First-principles data

monoclinic Fe4O5 [P21, no. 4]
functional: r²SCAN+U
crystal density: 5.54 g/cm^3
formation energy ΔE_cp relative to the most competing phases: 64 meV atom⁻¹

tetragonal CdAg2SiTe4 [I-4, no. 82]
functional: HSE06+D3
enthalpy of formation: -0.18 eV atom⁻¹

Si6O9N2 [R-3c]
functional: r²SCAN+rVV10
enthalpy of formation: -2.70 eV atom⁻¹

tetragonal GaHg2CuSe4 [I-42m, no. 121], temperature: 300
functional: r2SCAN
four-phonon contribution to the total scattering rate of heat-carrying phonons at 300 K (BTE, r2SCAN): 32.0 %
MFP below which phonons contribute 50% of κ_lat at 300 K (r²SCAN, BTE): 7.1 nm

trigonal Ir3SbTe2 [P-3m1, no. 164]
functional: r²SCAN+D4
V/N: 20.3 Å^3/atom

hexagonal SnKSb [P63mc, no. 186], temperature: 600, bands: hse06, carriers: electrons, doping: 19
functional: phonons at Γ and the response to a field (r²SCAN+rVV10)
static dielectric constant used in AMSET: 11.9
effective polar phonon frequency in energy units: 17 meV

tetragonal CdMg2As2(112) [I41/acd, no. 142]
functional: r2SCAN
surface energy: 0.47 J/m²

Mg2Mo3O8 [P63mc]
functional: DD-r²SCANH with spin-orbit coupling
DD-r2SCANH minimum direct gap minus fundamental gap: 0.00 eV